Computed values

ScVCl6 in C2/c was studied in r2SCAN+U+rVV10, where its size of the V NMR quadrupolar coupling C_Q equals 9.52 MHz and its highest ν_NQR(V) equals 2.04 MHz.
tetragonal CaNi4Ga8 in I4/mmm was studied in r2SCAN, where its size of the Ni NMR quadrupolar coupling C_Q equals 10.5 MHz and its highest ν_NQR(Ni) equals 5.29 MHz.
Within r2SCAN, tetragonal CaNi2P2 in I4/mmm is found to have a size of the Ni NMR quadrupolar coupling C_Q of 5.31 MHz, a highest ν_NQR(Ni) of 2.65 MHz, a V_zz at the P nucleus of 6.05 ×10²¹ V/m² and an asymmetry parameter of the electric field gradient at P of 0.00.
Within r2SCAN+rVV10, triclinic C9H12LiNO3 in P-1 is found to have a size of the N NMR quadrupolar coupling C_Q of 2.55 MHz and a highest ν_NQR(N) of 1.99 MHz.
triclinic C32H32CuN2O10 in P-1 was studied in r2SCAN+rVV10, where its size of the Cu NMR quadrupolar coupling C_Q equals 29.3 MHz and its highest ν_NQR(Cu) equals 15.0 MHz.
Within r2SCAN, tetragonal ScTi2Co2 in I4/mmm is found to have a size of the Ti NMR quadrupolar coupling C_Q of 20.5 MHz, a highest ν_NQR(Ti) of 4.40 MHz, a V_zz at the Co nucleus of -0.52 ×10²¹ V/m², an asymmetry parameter of the electric field gradient at Co of 0.00, a size of the Co NMR quadrupolar coupling C_Q of 5.26 MHz and a highest ν_NQR(Co) of 1.13 MHz.
Within r2SCAN, cubic Ta4Cu2N in Fd-3m is found to have a size of the N NMR quadrupolar coupling C_Q of 0.097 MHz and a highest ν_NQR(N) of 0.073 MHz.
orthorhombic RbKAuSb in Ama2 was studied in r2SCAN+rVV10, where its size of the K NMR quadrupolar coupling C_Q equals 0.853 MHz, its highest ν_NQR(K) equals 0.445 MHz, its V_zz at the Sb nucleus equals -14.1 ×10²¹ V/m², its asymmetry parameter of the electric field gradient at Sb equals 0.02, its size of the Sb NMR quadrupolar coupling C_Q equals 185 MHz and its highest ν_NQR(Sb) equals 55.4 MHz.
monoclinic CsK3Zn2Sn2 in Pm was studied in r2SCAN, where its size of the Zn NMR quadrupolar coupling C_Q equals 38.2 MHz and its highest ν_NQR(Zn) equals 11.3 MHz.
rhombohedral La2SbTe in R-3m was studied in r2SCAN+rVV10, where its size of the Sb NMR quadrupolar coupling C_Q equals 19.8 MHz, its highest ν_NQR(Sb) equals 5.95 MHz, its V_zz at the Te nucleus equals -1.67 ×10²¹ V/m² and its asymmetry parameter of the electric field gradient at Te equals 0.00.
monoclinic BiMoS in C2/m was studied in r2SCAN+rVV10, where its size of the Mo NMR quadrupolar coupling C_Q equals 2.07 MHz, its highest ν_NQR(Mo) equals 0.615 MHz, its V_zz at the S nucleus equals -3.68 ×10²¹ V/m², its asymmetry parameter of the electric field gradient at S equals 0.08, its size of the S NMR quadrupolar coupling C_Q equals 6.17 MHz and its highest ν_NQR(S) equals 3.09 MHz.
CuCd(AsO4)(OH) in Pnma was studied in r2SCAN+U, where its size of the As NMR quadrupolar coupling C_Q equals 41.5 MHz and its highest ν_NQR(As) equals 20.8 MHz.
Within r2SCAN, tetragonal Zr2CrZn in P4/mmm is found to have a size of the Cr NMR quadrupolar coupling C_Q of 2.76 MHz, a highest ν_NQR(Cr) of 1.38 MHz, a V_zz at the Zn nucleus of 0.46 ×10²¹ V/m², an asymmetry parameter of the electric field gradient at Zn of 0.00, a size of the Zn NMR quadrupolar coupling C_Q of 1.34 MHz and a highest ν_NQR(Zn) of 0.403 MHz.
tetragonal VCuZnAl in P4mm was studied in r2SCAN, where its size of the Cu NMR quadrupolar coupling C_Q equals 8.97 MHz, its highest ν_NQR(Cu) equals 4.49 MHz, its V_zz at the Zn nucleus equals -1.46 ×10²¹ V/m², its asymmetry parameter of the electric field gradient at Zn equals 0.00, its size of the Zn NMR quadrupolar coupling C_Q equals 4.31 MHz and its highest ν_NQR(Zn) equals 1.29 MHz.
ScPtGaAl in Cmc21 was studied in r2SCAN, where its size of the Ga NMR quadrupolar coupling C_Q equals 11.2 MHz, its highest ν_NQR(Ga) equals 5.70 MHz, its V_zz at the Al nucleus equals 1.68 ×10²¹ V/m², its asymmetry parameter of the electric field gradient at Al equals 0.12, its size of the Al NMR quadrupolar coupling C_Q equals 5.96 MHz and its highest ν_NQR(Al) equals 1.78 MHz.
Mg3MnTa3N8 in R-3m was studied in r2SCAN, where its size of the Mn NMR quadrupolar coupling C_Q equals 23.9 MHz, its highest ν_NQR(Mn) equals 7.16 MHz, its V_zz at the Ta nucleus equals -9.64 ×10²¹ V/m², its asymmetry parameter of the electric field gradient at Ta equals 0.66, its size of the Ta NMR quadrupolar coupling C_Q equals 739 MHz and its highest ν_NQR(Ta) equals 151 MHz.